Computed values

Cs2AuCuTe2 (cesium gold copper telluride) in C2/m | HSE06 | calculated bandgap: 2.40 eV
SrH2S2, sheet, two layers, parallel, H over S | rVV10 | calculated bandgap: 3.53 eV
Ti-Cd compound TiCd in P4/nmm | r²SCAN | calculated bandgap: 0.00 eV
LaYAl2O6 (lanthanum yttrium aluminum oxide) in P4/mmm, 1 + 1 superlattice | HSE06 | calculated bandgap: 4.62 eV
Mo-Pd-Pt compound MoPdPt in Cmmm, 1 + 1 superlattice | r2SCAN+SOC | calculated bandgap: 0.00 eV
Ca2Co2SnSi (calcium cobalt tin silicide) in P4mm, 1 + 1 superlattice | HSE06 | calculated bandgap: 0.00 eV
NpO2F2, two-dimensional structure, two layers, parallel, O over F | HSE06 | calculated bandgap: 3.57 eV
Mg-Ni-Al compound Mg2NiAl in P6_3/mmc | HSE06 | calculated bandgap: 0.00 eV
Na2TiAlTe4 (sodium titanium aluminum telluride) in P-3m1, 1 + 1 superlattice | r²SCAN | calculated bandgap: 0.00 eV
Y2Ag2SiGe in P-3m1, 2 + 2 superlattice | HISS | calculated bandgap: 0.00 eV
BaHOCl in P6_3mc | r²SCAN | calculated bandgap: 5.22 eV
Hf-Ti-Fe-Ir compound Hf2Ti2Fe3Ir in P4mm, 2 + 2 superlattice | PBEsol+SOC | calculated bandgap: 0.00 eV